Computed values

At the DFT (r2SCAN) level, Ti5Ge (Cmmm) shows a lattice constant a of 3.938 Å, a b-axis lattice constant of 13.03 Å, a unit cell dimension c of 3.846 Å, a density of 5.252 g/cm³, an average distance from each atom to its closest neighbor of 2.753 Å and an average distance from Ge to its 12 nearest neighbors of 2.857 Å.
According to PET-OMAD-S (machine-learned potential), Ta2NbWC4 (R3m) has a c44 of 193.2 GPa, a Poisson's ratio from the Hill-averaged bulk and shear moduli of 0.294, a longitudinal wave speed c_L in a polycrystal of 6.203 km s⁻¹, a speed of sound (shear waves, polycrystal) of 3.350 km s⁻¹ and a θ_D from elastic constants of 503.7 K.
At the r²SCAN-L level, an ultrathin sheet of Ge18S18AsSe17 shows an average DOS within approximately ±0.4 eV of the Fermi level of 0.225 states/eV per atom.
According to hybrid DFT (HSE06), MgCrPd6 (P4/mmm) has an average DOS within approximately ±0.4 eV of the Fermi level of 0.568 states/eV per atom, a spin polarization near the Fermi level of -22.44 % and a maximum spin magnetic moment on a single atom of 3.741 μB.
According to optB86b-vdW, the (10-11) surface of PdAg3 (P63/mmc) (10.1 Å film) has a work function Φ of 4.7 eV.
According to DFT (r2SCAN), Ca3PBr2Cl (P4/mmm) has a hole effective mass (harmonic mean over directions) of 0.462 mₑ, an arithmetic mean of the Voigt and Reuss shear moduli of 27.75 GPa, a polycrystalline Young's modulus (Hill) of 68.00 GPa, an enthalpy of mixing ΔH_mix from the Pm-3m end members Ca3PBr3 and Ca3PCl3 of 4.601 meV atom⁻¹, a Poisson's ratio from the Hill-averaged bulk and shear moduli of 0.225 and a longitudinal wave speed c_L in a polycrystal of 5.169 km s⁻¹.
According to HISS, vanadium(III) oxyfluoride (001) (P41212) (12.1 Å slab) has a maximum spin magnetic moment on a single atom of 1.651 μB.
At the SevenNet-0 (machine-learned potential) level, Ta5VMo4 (P4/mmm) shows an arithmetic mean of the Voigt and Reuss shear moduli of 40.10 GPa, a polycrystalline Young's modulus (Hill) of 113.7 GPa, a c11 of 294.3 GPa, a c12 of 196.9 GPa, a c13 of 198.0 GPa and a c33 of 293.6 GPa.
At the hybrid DFT (HSE06) level, V substituting for Nb (next to 12 Cr, 3 Nb and 1 W) in Nb3WCr8 (P3m1) (1 in 9) shows a substitutional energy of 0.3 eV.
At the DFT (PBEsol) level, a Ga dopant on a Si site (Ga_{Si}) in zircon (ZrSiO4) (1 in every 6 substituted) (remark: doubtful) shows a net spin magnetic moment per cell of 0.498 μB and a maximum spin magnetic moment on a single atom of 0.046 μB.
At the WC level, Ra2Sn (Fm-3m) shows an average DOS within approximately ±0.2 eV of the Fermi level of 0.437 states/eV per atom and an average electron speed at the Fermi level of 1.913 10⁵ m/s.
At the DFT-LDA level, neutral antisite Sn on the Si sublattice (Sn_{Si}) (site 3 of 6) in Si3Ge2Sn (Pm) (24-atom supercell, referenced to the pure elements) (remark: doubtful: it includes the strain energy of another functional's geometry) shows a formation energy of 0.1 eV.